DFT results

At the GGA-PBEsol level, polar orthorhombic (Pca21) Hf0.5Zr0.5O2 with Cd on 6.25% of the cation sites and compensating vacancies on 3.12% of the O sites (stress-free, one quasi-random Hf15Zr15Cd2O62 cell, uniform polarization reversal with oxygen crossing the cation planes, through Pbcm) (remark: not checked against measurements) shows an activation barrier for ferroelectric switching of 143.4 meV per formula unit, an energy difference between the reversed and initial states at fixed dopant positions of 1.2 meV per formula unit and a Ps along c (ΔP/2) of 62.8 μC/cm². At the HSE06 on r²SCAN+rVV10 geometries level, Sc-doped wurtzite AlN with Sc on 33.3% of cation sites ((0001) film under -2% biaxial strain, one quasirandom Al32Sc16N48 supercell, lowest of the unconstrained polarization-reversal paths found, 48 f.u. reversed) (remark: not checked against measurements) shows an activation barrier for ferroelectric switching of 63.3 meV per formula unit. At the r²SCAN+rVV10 level, Pca2₁ ZrO2 with 6.25% Yb on cation sites, compensated by vacancies on 1.56% of O sites (fully relaxed at zero stress, one Zr30Yb2O63 special quasirandom structure, uniform switching path that exchanges the polar and spacer layers) (remark: not checked against measurements) shows an activation barrier for ferroelectric switching of 33.3 meV per formula unit, an energy difference between the reversed and initial states at fixed dopant positions of 14.2 meV per formula unit and a Ps along c (ΔP/2) of 48.2 μC/cm². According to GGA-PBEsol, Pca2₁ ZrO2 with 3.12% Mg on cation sites, compensated by vacancies on 1.56% of O sites ((111) film under +2% biaxial strain, one quasirandom Zr31MgO63 supercell, lowest of the unconstrained polarization-reversal paths found, 32 f.u. reversed) (remark: not checked against measurements) has an activation barrier for ferroelectric switching of 13.4 meV per formula unit.